First-principles data

According to r2SCAN, Cu6OF11 (space group P1) has an effective mass of holes at 4° to the a-axis of 5.5 m0 and a hole effective mass m_h* at 14° from the b* axis of 38 m0.
At the r²SCAN+U level, Sr3CoTaO7 (space group Fmm2) shows an effective hole mass parallel to a of 0.43 m0 and an effective mass of holes in the b direction of 0.60 m0.
At the r²SCAN+rVV10 level, C30H24Mo4N6Ni2O14 (space group P-1) shows a m* of holes at 4° from the c-axis of 4.3 m0 and an effective mass of holes at 4° to the a-axis of 11 m0.
According to r²SCAN+U, Ni3(AsO4)2 (space group P-1) has a [110] hole mass of 4.1 m0, a m_h* at 3° from [1−10] of 10 m0 and a m_h at 2° to the (001) plane normal of 44 m0.
According to r²SCAN+U, FeScTeO6 (space group P42nm) has a m_h* (ab plane) of 1.9 m0 and a c-axis hole mass m_h,c of 2.2 m0.
At the r²SCAN+rVV10 level, C13H13NO2 (space group P21) shows an effective hole mass parallel to a of 2.0 m0 and an effective mass of holes in the b direction of 5.1 m0.
At the r2SCAN level, GaSi3C3N (space group Pm) shows an effective mass of holes in the b direction of 0.42 m0, a hole effective mass at 13° from the normal to the bc plane of 1.5 m0 and a m* of holes at 13° from the c-axis of 2.0 m0.
According to r²SCAN+rVV10, Tl3Ba2PaS6 (space group C2/m) has an effective hole mass along the ab-plane normal of 0.48 m0, an effective hole mass parallel to a of 0.95 m0 and an effective mass of holes in the b direction of 1.1 m0.
At the r²SCAN+rVV10 level, BiSb3Se6 (space group P21/m) shows an effective mass of holes in the b direction of 0.47 m0, an effective mass of holes at 3° to the a-axis of 0.63 m0 and a m_h at 3° to the (001) plane normal of 2.0 m0.
At the r²SCAN+rVV10 level, Sr6AsP3 (space group P21/c) shows a m* of holes at 10° from the c-axis of 2.7 m0, an effective mass of holes in the b direction of 2.9 m0 and a hole effective mass at 10° from the normal to the bc plane of 3.5 m0.
According to r2SCAN, YCuSnS3 (space group P21/m) has a m_h at 7° to the (001) plane normal of 0.68 m0, an effective mass of holes at 7° to the a-axis of 0.96 m0 and an effective mass of holes in the b direction of 2.8 m0.
According to r²SCAN+rVV10, BaGeTe2 (space group C2/c) has a m_h at 12° to the (001) plane normal of 0.17 m0, an effective mass of holes at 12° to the a-axis of 2.0 m0 and an effective mass of holes in the b direction of 5.7 m0.